Task: estimate the RPBE result for carborundum (SiC) in Cm.
Answer: density of states within about 0.2 eV of the Fermi level 0.209 states/eV per atom

Task: estimate the LDA result for InGaN2 in P3m1.
Answer: lattice constant a 3.324 Å and lattice constant c 5.460 Å

Task: estimate the PBEsol result for the As_P defect (6-fold site) in TiCrP in P-62m (11.1% As).
Answer: density of states within about 0.4 eV of the Fermi level 0.623 states/eV per atom

Q: What does r2SCAN+D3(BJ) give for the (0001) face of Li3Ga2 in R-3m (18.4 Å film)?
A: The surface energy is 2.21 J/m².

Task: estimate the PBEsol result for a neutral B-on-Al antisite in FeAl2B6 in C2/m (27-atom cell).
Answer: density of states within about 0.4 eV of the Fermi level 0.271 states/eV per atom, spin polarisation near the Fermi level -19.26 % and largest spin moment on one atom 1.798 μB

Task: estimate the MACE-MPA-0 (machine-learned potential) result for Al8AsP3Sb4 in R3m.
Answer: bulk modulus 66 GPa

Q: What does r²SCAN give for the (010) face of TaNbAl6 in C2/m (7.7 Å film)?
A: The calculated band gap is 0.00 eV.

Q: What does r²SCAN give for the Zr_W defect in WMo2 in P-3m1 (1 in 9)?
A: The lattice constant a is 4.482 Å, the lattice constant c is 2.750 Å, the mean distance from the doped site to its 8 nearest neighbours is 2.795 Å and the change in volume per atom is 1.116 %.

Q: What does SevenNet-l3i5 (machine-learned potential) give for NbV3O8 in C222?
A: The volume is 12.2 Å³ per atom.

Q: What does MACE-MPA-0+D3(BJ) (machine-learned potential) give for Cd2Zn2Te3Se in R3m?
A: The volume is 30.3 Å³ per atom.

As measured, bulk LaZn (B2, Pm-3m) has a band gap of 0 eV (a metal, no gap).
Q: What does r²SCAN give for the (110) face of CsCl-type LaZn (10.6 Å film)?
A: The calculated band gap is 0.00 eV.

Q: What does PBE give for the (110) surface of BeZnSe2 in I-42d (3.9 Å film)?
A: The surface energy is 0.28 J/m².